DFT results

With DFT-r2SCAN, we obtain for the (101) surface of monoclinic ZnCu2SiSe2S2 (space group C2, no. 5) a surface energy of 0.50 J/m2.
Calculations on rhombohedral InBiO3 (space group R3c, no. 161) with DFT-HSE06 yield a theoretical least direct gap of 4.54 eV, a theoretical band gap with spin-orbit coupling of 4.01 eV, a density of 8.42 g/cm³ and an energy above competing phases of 42 meV/atom.
With DFT-r2SCAN, we obtain for rhombohedral AlGa4 (space group R-3, no. 148) an energy of formation of 0.13 eV/atom.
Calculations on trigonal Y2LaSr2Se4I2 (space group P3m1, no. 156) with r2SCAN+rVV10, from the Fermi surface yield a mean plasma frequency of 2.90 eV.
Calculations on orthorhombic FeGeSi (space group Cmce, no. 64) (wavelength: 940, thickness: 600, diameter: 5, bias: 1.2, gap: HSE06, bands: hse06) with HSE06, with r2SCAN's spin-orbit correction yield a theoretical band gap in the photodiode of 1.20 eV.
With r2SCAN+rVV10, we obtain for tetragonal Bi3Sr7O2 (space group I4/mmm, no. 139) a shear modulus of 22 GPa and a Young's modulus of 55 GPa.
Calculations on KAcTe2 (space group R-3m) with r2SCAN+rVV10 yield a density of 5.31 g/cm³, an energy above competing phases of -107 meV/atom and a cohesive energy of 4.20 eV/atom.
Calculations on monoclinic Sn2Cd2As3P (space group C2, no. 5) with r2SCAN+rVV10 yield a shear modulus of 27 GPa and a Young's modulus of 70 GPa.